Simulation summary

crystal & space group & system & functional & result \\
\hline
Au14MnGe & Amm2, #38 & neutral missing gold atom (v_Au) (site 6 of 7), 32 atoms per supercell & r²SCAN & density of states within about 0.4 eV of the Fermi level 0.340 states/eV per atom; spin polarisation near the Fermi level -5.77 %; net spin moment of the cell 8.47 μB; largest spin moment on one atom 4.385 μB \\
TaCu2Al & P4/mmm & - & HSE03 & density of states within about 0.4 eV of the Fermi level 0.413 states/eV per atom \\
In6AgAuNi4 & P2/m, #10 & - & GGA-PBEsol & density of states within about 0.4 eV of the Fermi level 0.460 states/eV per atom \\
In8RhCa2 & P4/mmm, #123 & neutral missing indium atom (v_In) (site 3 of 3), 33 atoms per supercell & r²SCAN+D3(BJ)-ATM & density of states within about 0.4 eV of the Fermi level 0.390 states/eV per atom \\
MgRh3Zn2O8 & R-3m & neutral O vacancy (next to 1 Mg, 2 Rh and 1 Zn), 28-atom cell & r²SCAN & density of states within about 0.4 eV of the Fermi level 0.475 states/eV per atom \\
Ir2La5Sb & Fmmm, #69 & bismuth dopant on an antimony site (Bi_Sb), 1-in-4 replacement & r²SCAN & density of states within about 0.4 eV of the Fermi level 0.869 states/eV per atom \\
Sn5Si3Ge2 & Cm & - & mBEEF & density of states within about 0.4 eV of the Fermi level 0.052 states/eV per atom \\
W3NbS7Te & P3m1, #156 & neutral missing sulfur atom (v_S) (site 1 of 7), 36 atoms per supercell & r²SCAN+SOC & density of states within about 0.4 eV of the Fermi level 0.237 states/eV per atom \\
CuZnGa2In2O8 & Pm, #6 & - & TM & density of states within about 0.4 eV of the Fermi level 0.124 states/eV per atom; spin polarisation near the Fermi level -89.65 %; largest spin moment on one atom 0.649 μB \\
La3Pd4 & P21/m & neutral La vacancy (7-fold site), 28-atom cell & r²SCAN+rVV10 & density of states within about 0.4 eV of the Fermi level 0.566 states/eV per atom \\
V3CaSb4 & Fmmm, #69 & germanium dopant on an antimony site (Ge_Sb) (6-fold site), 1-in-16 replacement & r²SCAN & density of states within about 0.4 eV of the Fermi level 0.688 states/eV per atom \\
Cu2BaSi & R-3m, #166 & neutral antisite silicon on the copper sublattice (Si_Cu), 32 atoms per supercell & vdW-DF-cx & density of states within about 0.4 eV of the Fermi level 0.412 states/eV per atom \\
TaWGe2Si2 & P4/mmm & neutral Ge vacancy, 24-atom cell & LDA & density of states within about 0.4 eV of the Fermi level 0.410 states/eV per atom \\
GaHf2As3 & P-4m2, #115 & aluminum dopant on a gallium site (Al_Ga), 1-in-8 replacement & AM05 & density of states within about 0.4 eV of the Fermi level 0.354 states/eV per atom \\
NbTi4Hf2N7 & I4mm, #107 & - & r²SCAN+SOC & density of states within about 0.4 eV of the Fermi level 0.401 states/eV per atom \\
Co4Hf3Si4 & Immm, #71 & neutral missing hafnium atom (v_Hf) (6-fold site), 33 atoms per supercell & r²SCAN & density of states within about 0.4 eV of the Fermi level 0.644 states/eV per atom \\
PtLaSi2 & C2/c, #15 & - & SOGGA & density of states within about 0.4 eV of the Fermi level 0.373 states/eV per atom \\
Ga8Cu3Pd2 & Cmmm, #65 & silicon dopant on a gallium site (Si_Ga) (next to 4 Cu, 4 Ga and 2 Pd), 1-in-16 replacement & r²SCAN & density of states within about 0.4 eV of the Fermi level 0.292 states/eV per atom \\
NiMnSTe & R3m, #160 & neutral antisite nickel on the sulfur sublattice (Ni_S), 28 atoms per supercell & r²SCAN+rVV10 & density of states within about 0.4 eV of the Fermi level 0.510 states/eV per atom; spin polarisation near the Fermi level 21.54 %; net spin moment of the cell 26.41 μB; largest spin moment on one atom 4.101 μB \\
GeCr2VS6 & R3, #146 & - & GGA-PBEsol & density of states within about 0.4 eV of the Fermi level 0.421 states/eV per atom; spin polarisation near the Fermi level 57.46 %; largest spin moment on one atom 2.579 μB \\
Pd3HfSc2Ge3 & Amm2, #38 & neutral antisite scandium on the palladium sublattice (Sc_Pd) (4-fold site), 36 atoms per supercell & HISS & density of states within about 0.4 eV of the Fermi level 0.332 states/eV per atom \\
ordered MnAu5Al0.5In0.5 & I4/mmm, #139 & - & TASK & density of states within about 0.4 eV of the Fermi level 0.297 states/eV per atom; spin polarisation near the Fermi level -11.67 %; largest spin moment on one atom 4.434 μB \\
gamma-titanium monoaluminide & - & ruthenium dopant on a titanium site (Ru_Ti), 1-in-16 replacement & optB88-vdW & density of states within about 0.4 eV of the Fermi level 0.870 states/eV per atom \\
SnZrTe4 & Imma, #74 & neutral missing tellurium atom (v_Te) (next to 2 Sn and 1 Zr), 24 atoms per supercell & r²SCAN-L & density of states within about 0.4 eV of the Fermi level 0.393 states/eV per atom \\